Computed values

Task: estimate the PBEsol result for In3Cu3SeS5 [P31m] (remark: without LO-TO splitting).
Answer: highest-frequency Γ mode without LO–TO splitting 335 1/cm

Q: What does HSE06 give for Al2Cu2SeS3 [C2] (+2% uniaxial strain along [010])?
A: The calculated band gap Eg is 2.8 eV.